DFT results

PET-OMat-S (machine-learned potential) run on CsCl-type RuTi(110) surface, 8.7 Å thick layer finished: γ_surf = 2.52 J/m²
r2SCAN run on ordered W0.75Mo0.25Si2(010) surface [#71], 7.9 Å thick layer (remark: doubtful: it includes the strain energy of another functional's geometry) finished: γ_surf = 2.54 J/m²
MACE-MPA-0 (machine-learned potential) run on nickeline (NiAs) [#194], (11-20) face, 7.3 Å thick layer finished: γ_surf = 0.94 J/m²
PBE run on ε-Ti2N [P42/mnm], (100) surface, 12.4 Å film finished: γ_surf = 2.79 J/m²
WC run on 4H-Ag(0001) surface, 4.7 Å thick layer (remark: doubtful: it includes the strain energy of another functional's geometry) finished: γ_surf = 0.98 J/m² [experiment: Ag (Fm-3m): mean surface energy = 1.14 J/m² (crystal-vapour)]
PBEsol run on PdPtSbBi(11-20) surface [#156], 8.4 Å thick layer finished: γ_surf = 0.76 J/m²
PBE+D3 run on HInO2(100) surface [#31], 10.0 Å thick layer (remark: doubtful: it includes the strain energy of another functional's geometry) finished: γ_surf = 1.29 J/m²
r2SCAN run on GaAl3As4 [Cm], (010) surface, 6.0 Å film (remark: doubtful: it includes the strain energy of another functional's geometry) finished: γ_surf = 0.80 J/m²
LDA run on GaAlNP(11-20) surface [#156], 5.2 Å thick layer (remark: doubtful: it includes the strain energy of another functional's geometry) finished: γ_surf = 0.92 J/m²
PW91 run on hexagonal MoP(11-20) surface, 9.6 Å thick layer (remark: doubtful: it includes the strain energy of another functional's geometry) finished: γ_surf = 2.38 J/m²
r2SCAN+SOC run on W2GeSi3 [Cmmm], (010) surface, 7.9 Å film (remark: doubtful: it includes the strain energy of another functional's geometry) finished: γ_surf = 2.22 J/m²
PBEsol run on WMoC(001) surface [#18], 6.0 Å thick layer finished: γ_surf = 3.65 J/m²
PBEsol run on Ta2O5(010) surface [#59], 6.6 Å thick layer (remark: doubtful: it includes the strain energy of another functional's geometry) finished: γ_surf = 0.89 J/m²
r2SCAN run on SiO2(010) surface [#33], 17.8 Å thick layer finished: γ_surf = 2.16 J/m² [experiment: SiO2 (amorphous): mean surface energy = 0.27 J/m² (surface enthalpy)]
MS2 run on VCoSi(100) surface [#62], 5.9 Å thick layer (remark: doubtful: it includes the strain energy of another functional's geometry) finished: γ_surf = 3.37 J/m²
PBE run on fcc Pt(001) surface, 17.6 Å thick layer (remark: doubtful: it includes the strain energy of another functional's geometry) finished: γ_surf = 1.84 J/m² [experiment: Pt (Fm-3m): mean surface energy = 2.28 J/m² (polycrystal)]